Computed values

## Zr7In (Fm-3m), point defect Zr_i[0], periodic cell with 32 atoms
HSE results
near-Fermi-level density of states (DOS, window half-width ≈ 0.4 eV): 0.983 states/eV per atom

## ZrPS (C2/m)
SOGGA results
near-Fermi-level density of states (DOS, window half-width ≈ 0.4 eV): 0.193 states/eV per atom

## TaW2N3 (P3m1), point defect O_N (site 3 of 6), 1 in every 24 substituted
GGA-PBEsol results
near-Fermi-level density of states (DOS, window half-width ≈ 0.4 eV): 0.614 states/eV per atom

## LaIn3Bi2 (C2/c)
GGA-PBEsol results
near-Fermi-level density of states (DOS, window half-width ≈ 0.4 eV): 0.575 states/eV per atom